First-principles data

Ga3Ir2 [P-3m1, No. 164]
functional: BEEF-vdW
E_f: -0.33 eV/atom

ReFePd [P3m1]
functional: WC
remark: not the ground state; doubtful
theoretical Eg: 0.00 eV

TiPdAu [I4mm], -1.5% biaxial strain in the (110) plane
functional: HSE06
mean atomic volume: 15.5 Å^3/atom

SrBa4N2S2 [C2/m, No. 12]
functional: PBEsol
average electron effective mass: 0.32 m_0

IrAgTl2Cl6 [P-3m1, No. 164]
functional: HSE06
remark: without LO-TO splitting
highest optical phonon frequency at Γ: 321 cm-1

RbK2F3 [Immm]
functional: PET-MAD-S 1.6 (machine-learned potential)
mean atomic volume: 21.0 Å^3/atom

ordered GaP0.5As0.25Sb0.25 [P3m1, No. 156], -1% [1-100] uniaxial strain
functional: SG4
remark: without LO-TO splitting
highest optical phonon frequency at Γ: 363 cm-1

LaCr2Si2C [P4/mmm]
functional: r2SCAN
mean atomic volume: 14.5 Å^3/atom